DFT results

Within hybrid DFT (HSE06), a two-dimensional crystal of ordered Sb₂Se₁.₅Te₁.₅ [Pm] (2 layers) (remark: doubtful) is found to have a CBM depth below vacuum of 3.8 eV.
Within HSE06@PBE, the (010) surface of InGaN2 [Pmc21] (17.7 Å film) is found to have a CBM depth below vacuum of 4.6 eV.
Within r2SCAN+D3(BJ), a two-dimensional crystal of WSeTe [P6₃mc] (1 layer) (remark: doubtful) is found to have a CBM depth below vacuum of 4.0 eV.
A (11-20) slab of Cd₂MgPAs [P3m1] (8.4 Å film) was studied in HSE06@PBE, where its CBM depth below vacuum equals 4.1 eV.
A two-dimensional crystal of BiSbTe₃ [R3m] (1 layer) was studied in DFT (LDA), where its CBM depth below vacuum equals 4.5 eV.
The (010) surface of alpha-SnS [Pnma] (8.0 Å film) was studied in hybrid DFT (HSE06), where its CBM depth below vacuum equals 3.9 eV. Experimentally, SnS (Pnma) has an electron affinity of 3.65 eV (single crystal, 300 K, XPS and IPES).
A (0 0 1) slab of PdPtSe₂S₂ [P2₁/c] (8.4 Å film) was studied in DFT (LDA), where its CBM depth below vacuum equals 4.9 eV.
The (11-20) surface of GeSi3C3Sn [R3m] (6.7 Å film) was studied in DFT-PBE, where its CBM depth below vacuum equals 4.2 eV.
Within PBE0@PBE, a (10-10) slab of Ca₂PbF₆ [P-3m1] (13.7 Å film) is found to have a CBM depth below vacuum of 1.2 eV.
Within HSE06@PBE, a (1 0 0) slab of AlGaYN₃ [P2₁] (10.2 Å film) is found to have a CBM depth below vacuum of 1.6 eV.
Within DFT-PBEsol, a (1 1 0) slab of Ta₂O₅ [Cmmm] (14.9 Å film) is found to have a CBM depth below vacuum of 4.2 eV. When Ta2O5 (phase not stated) is measured, the electron affinity is 3.3 eV.
Within DFT-PBE, a sheet of Hf2ZrSe6 is found to have a CBM depth below vacuum of 5.0 eV.
Within PBE+D3(BJ), a (1 0 0) slab of α-cristobalite SiO₂ [P4₁2₁2] (7.5 Å film) is found to have a CBM depth below vacuum of 2.3 eV. As measured, SiO2 (amorphous) has an electron affinity of 0.9 eV (300 K, approximate).
A (0 0 1) slab of cubic Na₃SbS₄ (10.7 Å film) was studied in HSE06@PBE, where its CBM depth below vacuum equals 3.8 eV.
The (10-10) surface of Cd3MgZn2O6 [P31m] (5.1 Å film) was studied in HSE06@PBE, where its CBM depth below vacuum equals 4.3 eV.
Within DFT (r2SCAN), a (11-20) slab of Al₂O₃ [R3m] (6.0 Å film) is found to have a CBM depth below vacuum of 2.1 eV. In experiments on Al2O3 (amorphous), the electron affinity is 3 eV.
A sheet of Bi2Sb2Se2STe3 was studied in RPBE+D3 (remark: doubtful), where its CBM depth below vacuum equals 4.5 eV.
Within revTPSS, the (001) surface of ZnSn2O5 [Cmcm] (15.4 Å film) is found to have a CBM depth below vacuum of 5.5 eV.
A (0 1 0) slab of ordered GeS₀.₅Te₀.₅ [Cm] (4.0 Å film) was studied in DFT-PBEsol, where its CBM depth below vacuum equals 4.0 eV.
A (1 1 0) slab of ordered chalcopyrite SnZnP₂ (8.0 Å film) was studied in rev-vdW-DF2, where its CBM depth below vacuum equals 4.7 eV. Experiment gives SnZnP2 (chalcopyrite, I-42d) an electron affinity of 4.25 eV.
A (0 1 0) slab of ordered Ta₀.₅Nb₀.₅As₀.₅P₀.₅ [Pc] (9.6 Å film) was studied in RPBE, where its CBM depth below vacuum equals 3.8 eV.
A two-dimensional crystal of ordered Sn₀.₅Ge₀.₅S [Pmc2₁] (2 layers) was studied in HSE06@PBE (remark: doubtful), where its CBM depth below vacuum equals 3.0 eV.
Within HSE06@PBE, a two-dimensional crystal of ZrSSe [P3m1] (4 layers) (remark: doubtful) is found to have a CBM depth below vacuum of 4.9 eV.
Within PBEsol+D3, a (10-10) slab of 4H-SiC [P6₃mc] (5.3 Å film, hydrogen-capped) is found to have a CBM depth below vacuum of 2.1 eV.